{"formula": "P substituting for Ru at the Σ5 (210)[001] symmetric tilt grain boundary in CsCl-type RuAl", "case": "substituting on the most compressed Ru site, one solute atom per 1.19 nm²", "xc": "r2SCAN meta-GGA", "remark": "not checked against measurements", "impurity segregation energy with respect to a substitutional lattice site in bulk RuAl (negative if bound) [eV]": -0.03}